{"formula": "lanthanum yttrium hafnium nitride LaY₂Hf₆N₉", "sg": "P3̄1m", "xc": "DFT (r2SCAN)", "net spin moment [Bohr magnetons per atom]": 0.0}
{"formula": "Ba2SiS4", "sg": "Pnma", "xc": "r2SCAN+rVV10", "computed minimum vertical gap between the valence and conduction bands [eV]": 3.51}
{"formula": "lanthanum zirconium carbide La₆Zr₂₁C₂₆", "sg": "Fm3̄m", "xc": "DFT (r2SCAN)", "net spin moment [Bohr magnetons per atom]": 0.0}
{"formula": "tantalum cobalt boride TaCoB", "sg": "Pnma", "case": "(201)-oriented surface", "xc": "DFT (r2SCAN)", "work function φ [eV]": 4.5}
{"formula": "PdIn intermetallic", "sg": "P2₁3", "case": "interstitial H (Hᵢ)", "xc": "DFT (r2SCAN)", "single-atom hydrogen binding energy in the host [eV]": -0.25, "volume occupied by a single inserted H atom [Å^3]": 3.2, "net cell magnetic moment change ΔM for one added H atom [μB]": 0.00}
{"formula": "lithium barium copper arsenide Li₃Ba₄CuAs₄", "sg": "P6₃/mmc", "xc": "DFT (r2SCAN)", "volumetric mass density [g cm⁻³]": 4.84, "decomposition energy (negative if stable) [meV/atom]": 14, "cohesive energy per atom [eV/atom]": 3.45}
{"formula": "iron aluminum chromium oxide FeAlCrO₄", "sg": "Imma", "case": "(001)-oriented surface", "xc": "DFT (r2SCAN)", "remark": "may be polar", "surface energy γ [J m-2]": 1.4}
{"formula": "B20 cobalt monosilicide", "sg": "P2₁3", "case": "dilute Ta dopant", "xc": "DFT (r2SCAN)", "ΔH_sol(Ta on Si site) [eV]": 0.55, "E_sol(Ta_Si) at the solubility limit [eV]": 1.72, "Ta_Si defect relaxation volume ΔV_rel [Å^3]": 8.4, "Ta–vacancy binding energy for Ta on the Si site [eV]": 0.25}
{"formula": "Ca2SnTe3", "sg": "P-3m1", "xc": "DFT (r2SCAN)", "volumetric mass density [g cm⁻³]": 4.91, "cohesive energy per atom [eV/atom]": 3.71}
{"formula": "Hf₅Ir₂Cu₃AlSn₄", "sg": "C2", "xc": "DFT (r2SCAN)", "net spin moment [Bohr magnetons per atom]": 0.0}
{"formula": "CsSc₈ThGe₂N₆", "sg": "Pmmn", "xc": "DFT (r2SCAN)", "modulus of elasticity in shear [GPa]": 48, "Young's modulus [GPa]": 113}
{"formula": "Ag₂HgSiO₄", "sg": "Fmm2", "xc": "hybrid DFT (HSE06)", "computed band gap Eg [eV]": 1.1}
{"formula": "strontium iridium oxide Sr₄IrO₆", "sg": "R3̄c", "xc": "r2SCAN (on a learned potential's structures, which DFT didn't relax again where its forces were small, with any size correction from that potential's own relaxations)", "remark": "here with no correction for the supercell's size", "3D percolation barrier for vacancy-mediated O migration [eV]": 1.14}
{"formula": "CaTa4O11", "sg": "P6322", "xc": "DFT (r2SCAN)", "modulus of elasticity in shear [GPa]": 57, "Young's modulus [GPa]": 155}
{"formula": "cobalt silicide Co₄Si", "sg": "P1̄", "case": "(011̄)-oriented surface", "xc": "DFT (r2SCAN)", "surface energy γ [J m-2]": 2.2}
{"formula": "scandium zirconium thallium carbide Sc₂Zr₂Tl₄C₃", "sg": "P3̄m1", "case": "(0001)-oriented surface", "xc": "DFT (r2SCAN)", "surface energy γ [J m-2]": 0.2}
{"formula": "spinel MnIn₂O₄", "xc": "r2SCAN+U", "enthalpy of formation [eV/atom]": -2.0}
{"formula": "Mg3Ga8Al2Sn3P16", "sg": "P23", "xc": "derived from HSE06, and from the study of doping limits (r2SCAN, against HSE06's band edges)", "energy difference between the n-type and p-type doping limits [eV]": 0.56}
{"formula": "LiInHfZrS₆", "sg": "C2/c", "xc": "r2SCAN+rVV10", "modulus of elasticity in shear [GPa]": 24, "Young's modulus [GPa]": 63}
{"formula": "cadmium metatantalate", "sg": "P4₂/mnm", "xc": "hybrid DFT (HSE06)", "computed band gap Eg [eV]": 4.3}
{"formula": "ZrOs₂ intermetallic", "sg": "P6₃/mmc", "case": "(202̄3)-oriented surface", "xc": "DFT (r2SCAN)", "surface energy γ [J m-2]": 2.9}
{"formula": "W3O8(SO4)", "sg": "P21", "case": "(100) surface", "xc": "HSE06, as a correction to r2SCAN+rVV10", "ionization energy (HSE06) [eV]": 10.19, "electron affinity χ of the lowest-energy surface calculated with HSE06 [eV]": 7.32}
{"formula": "Zr₂B₃Bi", "sg": "P6̄m2", "case": "spin polarisation off", "xc": "r2SCAN+rVV10", "computed band gap Eg [eV]": 0.0}
{"formula": "Cu₄Al₄PSe₆I", "sg": "F4̄3m", "xc": "hybrid DFT (HSE06)", "computed minimum vertical gap between the valence and conduction bands [eV]": 1.74}
{"formula": "titanium lead carbide Ti₃PbC₂", "sg": "P6₃/mmc", "xc": "DFT (r2SCAN)", "compression modulus [GPa]": 157}
{"formula": "KBaTiTaO₆", "sg": "R3m", "xc": "DFT (r2SCAN)", "enthalpy of formation [eV/atom]": -3.2}
{"formula": "magnesium manganese silicate", "sg": "Pnma", "xc": "r2SCAN+U", "compression modulus [GPa]": 129}
{"formula": "Ir₂Sn₄GeSi", "sg": "P2₁", "xc": "DFT (r2SCAN)", "modulus of elasticity in shear [GPa]": 48, "Young's modulus [GPa]": 123}
{"formula": "VAs", "sg": "P63/mmc", "case": "(10-10) surface", "xc": "DFT (r2SCAN)", "remark": "on (10−10), N next to V, H to As and V", "r2SCAN activation energy for dissociation of adsorbed NH₃ [eV]": 1.02, "NH₃ dissociation TS energy (r2SCAN) [eV]": -0.17}
{"formula": "magnesium manganese telluride Mg₄MnTe₅", "sg": "I4̄", "xc": "r2SCAN+rVV10", "volumetric mass density [g cm⁻³]": 3.98, "decomposition energy (negative if stable) [meV/atom]": 11, "cohesive energy per atom [eV/atom]": 3.24}
{"formula": "lutetium yttrium molybdenum arsenide Lu₃Y₃MoAs₂", "sg": "P6̄2m", "xc": "DFT (PBEsol)", "volumetric mass density [g cm⁻³]": 8.09, "decomposition energy (negative if stable) [meV/atom]": 31, "electronic density of states at the Fermi level N(EF) [per eV per atom]": 0.66}
{"formula": "potassium yttrium zirconium oxide KYZrO₄", "sg": "Pmmn", "xc": "DFT (r2SCAN)", "volume per atom [Å^3/atom]": 18}